CsCl-type KF by r2SCAN meta-GGA => net magnetization 0.00 Bohr magnetons per atom
Mn3OC2N4 (P-3m1, trigonal) by r2SCAN meta-GGA => net magnetization 0.00 Bohr magnetons per atom
Mn2SrO4 (I41/a, tetragonal) by r2SCAN+U+rVV10 => energy change from FM to the most stable non-FM ordering -37 meV per magnetic atom
(C4H4N2)(I2) (P-1, triclinic) by r2SCAN+D4 => phonon frequency ω of the strongest Raman-active mode with ω > 50 cm⁻¹ 206 1/cm, dS/dΩ of the strongest Raman line with ω > 50 cm⁻¹ 760.2 10⁻⁹ per cm and steradian, differential Raman cross-section per unit volume summed over all non-LO lines above 50 cm⁻¹ 2226.5 10⁻⁹ per cm and steradian, integrated intensity of the strongest Raman peak relative to the total above 50 cm⁻¹ (LO modes excluded) 34 %, highest zone-centre vibrational wavenumber excluding the longitudinal-optical (LO) shift 3097 1/cm
Rb2LiMoCl6 (R3) by r2SCAN+U+rVV10 => ρ_calc 3.15 g/cm^3, E_hull (compound itself excluded from the hull) 25 meV per atom
Ni2Hf3Si3 (Cmcm, orthorhombic) by r2SCAN meta-GGA => ρ_calc 10.16 g/cm^3, E_hull (compound itself excluded from the hull) -6 meV per atom, atomisation energy per atom 6.20 eV atom⁻¹, N(EF) 0.40 per eV per atom [observed: density = 9.97 g/cm³ (orthorhombic, X-ray density, X-ray diffraction)]
Sc2Be3S6 (P2/m, monoclinic) by DD-r2SCANH => theoretical bandgap 2.68 eV
CuKSiAs2 (I-4m2, tetragonal) by r2SCAN+rVV10 => ρ_calc 4.40 g/cm^3, E_hull (compound itself excluded from the hull) 86 meV per atom, atomisation energy per atom 3.45 eV atom⁻¹, N(EF) 0.20 per eV per atom
Cr2O5 (C2/m, monoclinic), transition: Néel by r2SCAN+U fit to orders => Weiss temperature θ from a fit to spin-configuration energies -307 K, magnon bandwidth from energy mapping 184 meV, spin-wave velocity (total-energy mapping) 41.9 km/s [observed: Cr2O5 (phase not stated): Curie-Weiss temperature = -140 K]
ordered FrI0.6Br0.2Cl0.2 (P4mm, tetragonal) by r2SCAN+rVV10 => ρ_calc 5.98 g/cm^3, E_hull (compound itself excluded from the hull) 14 meV per atom
TiScLiO4 (Cm, monoclinic) by HSE06 hybrid DFT => theoretical bandgap 3.94 eV
ZnZr(BO3)2 (R-3) by r2SCAN meta-GGA => ρ_calc 4.59 g/cm^3, E_hull (compound itself excluded from the hull) 48 meV per atom, atomisation energy per atom 6.38 eV atom⁻¹